DFT results

Compound & Symmetry & expt. & Method & Remark & Result \\
\hline
intermetallic Pd2PbBi2 & No. 139 & - & r2SCAN & - & RMS Fermi velocity vF,rms 8.41 10⁵ m/s \\
cesium potassium gold antimonide Cs3K2AuSb2 & No. 194 & - & r2SCAN+rVV10 & - & crystal density 4.32 g/cm³; cohesive energy per atom 2.30 eV atom⁻¹ \\
barium zirconium oxide Ba3ZrO5 & No. 38 & - & r2SCAN & - & calculated bandgap 3.20 eV \\
YB5C & P4mm & - & PBEsol & - & enthalpy of formation -0.19 eV atom⁻¹ \\
Cs2Na2H3F & P4/nmm & - & r2SCAN+rVV10 & - & crystal density 3.29 g/cm³; signed distance to the hull of all other phases (positive above) 20 meV atom⁻¹; cohesive energy per atom 2.42 eV atom⁻¹ \\
lithium gallium sulfide LiGaS2 & No. 122 & - & PBEsol & - & enthalpy of formation -1.04 eV atom⁻¹ \\
ilmenite-type SnCdO3 & - & - & r2SCAN+rVV10 & - & volume per atom 12.9 A^3/atom \\
ZnSb2 & Pna21 & - & r2SCAN & - & electronic contribution to the dielectric constant 12.81 \\
AuNaSb2I8 & No. 12 & - & r2SCAN & - & magnetic moment 0.00 μB per atom \\
intermetallic LiPt8Ga16 & No. 225 & - & r2SCAN & - & crystal density 10.55 g/cm³; signed distance to the hull of all other phases (positive above) 0 meV atom⁻¹; cohesive energy per atom 4.34 eV atom⁻¹; DOS(EF) 0.33 per eV per atom \\
SrGa3 & Cmcm & - & r2SCAN+rVV10 & - & volume per atom 22.2 A^3/atom \\
λ-Ta2O5 & - & - & derived from perturbation theory for the dielectric response (r2SCAN) & - & largest principal refractive index 2.49; max. principal BEC of Ta 9.05 e \\
rubidium tungsten oxide Rb2W2O7 & No. 14 & - & r2SCAN with independent particles and HSE06's gap, where absorption reaches 1 per μm & by direct transitions alone, 0.63 eV above the indirect gap & photon energy at which the absorption coefficient reaches 1 μm⁻¹ 4.56 eV \\
PdAgCd2 & Fm-3m & - & PBEsol & - & crystal density 10.57 g/cm³; DOS(EF) 0.30 per eV per atom \\
potassium cadmium zinc phosphide KCdZn3P3 & No. 160 & - & r2SCAN & - & enthalpy of formation -0.33 eV atom⁻¹ \\
rubidium calcium tungsten oxide Rb2Ca2W3O12 & No. 19 & - & r2SCAN & - & magnetic moment 0.00 μB per atom \\
holmium tungsten oxide Ho6WO12 & No. 148 & - & HSE06 & 4f levels left out & calculated bandgap 4.44 eV \\
WRbO2F2 & No. 123 & - & r2SCAN+rVV10 & the magnetic order is undecided & largest atom-resolved magnetic moment 0.38 Bohr magnetons; magnetisation μ0M 0.10 T; absolute value of the spin polarization at EF 66 %; energy of the lowest non-ferromagnetic order relative to the ferromagnetic state 0.0 meV per magnetic atom \\
LN-type TiZnO3 & - & TiZnO3 (R-3): band gap = 3.1 eV & DD-r2SCANH with spin-orbit coupling & - & calculated bandgap 4.95 eV \\
Ti3K4O6F4 & No. 42 & - & r2SCAN+rVV10 & - & bulk modulus K 78 GPa \\
BeSnF4 & Pmn21 & - & PBEsol, for one domain at 0 K & - & absolute value of the piezoelectric charge constant d33 along the c axis 24.0 pC/N \\
Na2Ti2O4(OH)2·H2O & No. 3 & - & r2SCAN+rVV10 & - & magnetic moment 0.00 μB per atom \\
CaP2O6 & No. 12 & CaP2O6 (phase not stated): density = 2.82 g/cm³ (298 K) & r2SCAN & - & crystal density 2.42 g/cm³; signed distance to the hull of all other phases (positive above) 103 meV atom⁻¹; cohesive energy per atom 5.50 eV atom⁻¹ \\
lead zinc titanium oxide PbZnTi2O6 & No. 146 & - & r2SCAN & - & crystal density 6.72 g/cm³; cohesive energy per atom 5.57 eV atom⁻¹ \\
zinc titanium molybdenum oxide ZnTiMoO6 & No. 146 & - & r2SCAN & - & volume per atom 11.5 A^3/atom \\
sodium lithium barium oxide NaLiBa4O2 & No. 97 & - & r2SCAN+rVV10 & - & magnetic moment 0.00 μB per atom \\
Li3Pt2Sb2 & P-4m2 & - & r2SCAN & - & magnetic moment 0.00 μB per atom \\
zirconium beryllium antimonide ZrBeSb & No. 194 & - & r2SCAN & - & crystal density 6.84 g/cm³; signed distance to the hull of all other phases (positive above) 367 meV atom⁻¹; cohesive energy per atom 4.22 eV atom⁻¹; DOS(EF) 0.49 per eV per atom \\
barium platinum telluride Ba2PtTe & No. 225 & - & r2SCAN+rVV10 & - & εs 50.5 \\
Cs2Ni3S4 & Fddd & - & r2SCAN & - & volume per atom 24.6 A^3/atom \\
scandium zirconium telluride Sc2ZrTe3 & No. 194 & - & r2SCAN & - & volume per atom 25.4 A^3/atom \\
Co2Os3Ir4C & P-3m1 & - & PBEsol & - & crystal density 19.68 g/cm³; DOS(EF) 0.81 per eV per atom \\